First-principles data

MoCl5(ads) → MoCl4(ads) + Cl(ads) on the Mo(110) surface; rev-vdW-DF2 (remark: this method puts whole depositions too far uphill); surface reaction energy ΔE, each adsorbate in its own cell -1.35 eV
gas-phase addition pathway from MoO2Cl2 + NH3 to Mo(NH2O)(OH)Cl2; ωB97X-D3(BJ); ΔrS(298 K, 1 bar) -127.4 J/(mol K); ΣZPE(products) − ΣZPE(reactants) 11.4 kJ mol⁻¹
gas-phase ligand-exchange reaction MoCl4 + Zn(C2H5)2 → Mo(C2H5)Cl3 + Zn(C2H5)Cl; ωB97X-D3(BJ); ΔrS(298 K, 1 bar) 11.8 J/(mol K); ΣZPE(products) − ΣZPE(reactants) 0.4 kJ mol⁻¹
Si(110), with one H on each top Si atom, reaction Si-H* + SnCl4 → Si-Cl* + SnHCl3, 1.25 nm² cell, gas at 10 Pa; transition-state theory on HSE06-D3(BJ)//r²SCAN+rVV10 (remark: r2SCAN+rVV10 missed its lab check on sticking probabilities); log10(r_net / s⁻¹) per site at 150 °C, competing reactions neglected -11.2; log10(r_net / s⁻¹) per site at 250 °C, competing reactions neglected -9.0; log10(r_net / s⁻¹) per site at 350 °C, competing reactions neglected -7.6; log10(r_net / s⁻¹) per site at 450 °C, competing reactions neglected -6.5
loss of one F atom from adsorbed AlF2I to the Al/Ir-terminated IrAl(110) surface, leaving AlFI* and F*; r²SCAN+rVV10//rev-vdW-DF2 (remark: this method puts whole depositions too far uphill; a pose with a barely broken bond is lower); surface reaction energy ΔE, each adsorbate in its own cell 1.09 eV
zinc blende indium(III) phosphide (F-43m), O-on-P substitution (OP), q = -1, without phonon-carrier scattering; PBEsol (partly with r²SCAN force constants) + T-matrix and Boltzmann transport (remark: the same calculation in r2SCAN missed its lab check on dopants that give free carriers; the defect's scattering is probably a little low; from a small supercell, whose images affect the defect strongly); kL (300 K, defect conc. 1e17 cm⁻³) 51.0 W/m-K; lattice thermal conductivity at room temperature for a defect concentration of 1 × 10¹⁸ cm⁻³ 50.1 W/m-K; lattice thermal conductivity at room temperature for a defect concentration of 1 × 10¹⁹ cm⁻³ 43.2 W/m-K; lattice thermal conductivity at room temperature for a defect concentration of 1 × 10²⁰ cm⁻³ 25.5 W/m-K; phononic thermal conductivity at room temperature with 1 × 10²¹ defects per cubic centimetre 11.9 W/m-K
monoclinic hafnium dioxide, F-on-O substitution adjacent to a H interstitial defect (F(O)–H(i)), charge +1, spin 1/2, on the O site with 3 Hf at a mean 2.08 Å, about C1 symmetry, nucleus: Hf with 7 O at 2.06 to 2.25 Å, 3.2 Å from the atom with the most spin; HSE06 (remark: hardly checked against measurements for such a metal; this charge is never the stable one; the orbital term is left out, and may be large; the isotropic part lacks core polarization); isotropic component of the ¹⁷⁷Hf hyperfine tensor -18.6 MHz; axial part (A∥ − A_iso)/2 of the ¹⁷⁷Hf hyperfine tensor 5.63 MHz
Langmuir–Hinshelwood step HI* + O* → OH* + I* on Co/Si-terminated CoSi(100); r²SCAN+rVV10//rev-vdW-DF2 (remark: the same calculation in rev-vdW-DF2 missed its lab check; the energy of spin polarization is rev-vdW-DF2's; the slab's lower magnetic state isn't used); activation barrier with respect to the separately adsorbed reactants 0.28 eV
the gas-phase dissociative electron attachment e⁻ + CuCp(OH2) → Cu(OH2) + Cp⁻; ωB97M-V//ωB97X-D3(BJ) (remark: not checked against measurements); thermodynamic threshold (T = 0 K) 1.23 eV
alpha-quartz silicon dioxide, Cu interstitial defect (Cu(i)); G₀W₀@r²SCAN + r²SCAN relaxation energies (remark: a lower state may be missing; less sure for a partly filled d or f shell; an unsure finite-size correction; the host's gap may be too narrow; not converged with the cell's size; not checked against measurements); (2+/+) thermodynamic transition level above the valence band edge 2.69 eV
gas-phase dissociation Ge(O)Me⁺ → GeO⁺ + CH3; ωB97M-V//ωB97X-D3(BJ) (remark: not checked against measurements); dissociation energy at 0 K 3.17 eV
low-density amorphous InGaZnO4 (4.75 g/cm³), O atom (neighbours Zn at 1.90 Å (which has 5 O), In at 2.01 Å (4 O), In at 2.03 Å (5 O)), pristine structure from quench run 2, 1 eV line broadening, absolute energy scale set by the measured peak of ZnO; r²SCAN with half a core hole (remark: not checked against measurements; a learned potential made the glass); O K-edge XANES peak height (absolute cross section, peak 1 of 3) 1.01 Mb; O K-edge absorption cross section at the 2nd of 3 peaks 0.87 Mb; σ_peak (O K-edge XAS, peak 3 of 3) 0.95 Mb
wurtzite beryllia (P63mc), In-on-Be substitution (InBe); G₀W₀@r²SCAN + r²SCAN relaxation energies (remark: the host's gap may be too narrow; not converged with the cell's size; not checked against measurements); (+/0) thermodynamic transition level above the valence band edge 7.28 eV; (0/-) thermodynamic transition level above the valence band edge 7.53 eV
polar o-phase (Pca21) Hf0.5Zr0.5O2(001) with RhAl(110) top and bottom contacts shorted together, 8 cation planes thick, ordered alloy, CsCl-type RhAl strained to fit the film, abrupt single-domain model, polarization counted from cubic fluorite, polarized from bottom to top, with one O vacancy in the outermost layer at the top interface, one per 79 Å², neutral cell, planes counted from the interface that the polarization points away from; r²SCAN+rVV10 (remark: not checked against measurements); plane-resolved DOS at E = EF in cation plane no. 7 0.0042 per eV per cation; plane-resolved DOS at E = EF in cation plane no. 8 0.072 per eV per cation
amorphous In-Ga oxide (In:Ga = 1:2), O atom (bonded to 1 In and 2 Ga at 1.84 to 2.15 Å), defect-free, quenched sample 1; LAK on r²SCAN geometries (remark: such values missed their lab check; a learned potential made the glass); ¹⁷O quadrupole coupling constant (C_Q) 4.70 MHz
interstitial Mo in amorphous Ta75Si25, initially placed in the largest voids and relaxed, averaged over sites; r²SCAN (remark: not checked against measurements; a learned potential made the glass); formation energy in the Mo-rich limit (bulk Mo reference) 1.18 eV